Simulation summary

We ran PBEsol on HSE06 geometries on the carbon-magnesium pair (C_O–Mg_Zr) in monoclinic zirconium dioxide [P2₁/c, No. 14] (charge 0, spin 1, on the O site with 3 Zr at a mean 2.09 Å, about C1 symmetry, nucleus: Zr with 6 O at 2.11 to 2.20 Å and 1 C at 2.36 Å, 2.36 Å from the atom with the most spin) and found that its ⁹¹Zr quadrupole coupling constant C_Q is -42.4 MHz and its spin density integrated over the atom's Voronoi cell is 0.105 electrons.